DFT results

With HSE06 hybrid DFT, we obtain for C on Si's site near the interface of nitrided SiO2 on the polar faces of 4H-SiC (1.9 Å into the amorphous SiO2 from interface 2, the C face, (000-1), of 4H-SiC against nitrided SiO2, at a site bonded to 4 O) (remark: one site in one model; this method missed its lab check; includes rebonding) an E$_{opt}$(+1 → 0) above E$_V$ of 4H-SiC of 2.87 eV, an E(q = 0, geometry of q = +1) − E(q = 0, relaxed geometry) of 2.32 eV and a mass-weighted atomic displacement on charge capture or emission, ΔQ (+1/0) of 7.7 amu^½ Å.